[PBE+D3(BJ)] MgZnO₂ in #122: bulk elastic modulus = 135 GPa
[SevenNet-0 (machine-learned potential)] ZrTaSi₄ in #38: bulk elastic modulus = 150 GPa
[GGA-PBEsol] Al₇P₃As₂Sb₂ in #160: bulk elastic modulus = 70 GPa
[PET-OMat-S (machine-learned potential)] S₂MoO₉ in #65: bulk elastic modulus = 152 GPa
[MACE-MPA-0 (machine-learned potential)] Mn₆CuAl in #123: bulk elastic modulus = 114 GPa
[PET-OMat-S (machine-learned potential)] Al2PSb in R3m, at 2 GPa: bulk elastic modulus = 69 GPa
[MACE-MPA-0+D3(BJ) (machine-learned potential)] MgCdZn₃Se₅ in #160: bulk elastic modulus = 56 GPa
[LDA] delta-TaN in Fm-3m: bulk elastic modulus = 376 GPa; vs lab value: TaN (phase not stated): bulk modulus = 288 GPa
[MACE-MPA-0 (machine-learned potential)] SnGe4Si in P21: bulk elastic modulus = 64 GPa
[PET-OMat-S (machine-learned potential)] cubic perovskite BaCrO₃ in #221 (remark: not the ground state): bulk elastic modulus = 139 GPa
[MACE-MPA-0 (machine-learned potential)] ScBi₂FeO₆ in #146: bulk elastic modulus = 107 GPa
[PET-OMat-S (machine-learned potential)] CoAg₂Cu in #160: bulk elastic modulus = 116 GPa
[MACE-MPA-0 (machine-learned potential)] Rb6O2ClI in P4/mmm: bulk elastic modulus = 19 GPa
[SevenNet-0 (machine-learned potential)] L10 PdMn in #123 (remark: not the ground state): bulk elastic modulus = 132 GPa
[GGA-PBE] CdZnP4 in F222, on the lattice of CdZnAs4: bulk elastic modulus = 22 GPa
[PBE+D3(BJ)] InBAs₂ in #115: bulk elastic modulus = 76 GPa
[PET-OMAD-S (machine-learned potential)] VNbCP in #160: bulk elastic modulus = 212 GPa
[SevenNet-l3i5 (machine-learned potential)] CaH12O6I2 in P321: bulk elastic modulus = 16 GPa
[GGA-PBEsol] InGaAlP₃ in #156: bulk elastic modulus = 78 GPa
[GGA-PBE] W₃Pt in #221: bulk elastic modulus = 300 GPa
[GGA-PBEsol] MgGa₂GeN₄ in #25: bulk elastic modulus = 165 GPa
[rigid-ion Morse (force field)] Ba₃ZrSn₂O₉ in #123: bulk elastic modulus = 163 GPa
[SevenNet-l3i5 (machine-learned potential)] GeSi₁₁ in #156: bulk elastic modulus = 86 GPa
[r²SCAN] rock-salt KBr in Fm-3m: bulk elastic modulus = 16 GPa; vs lab value: bulk modulus = 15 GPa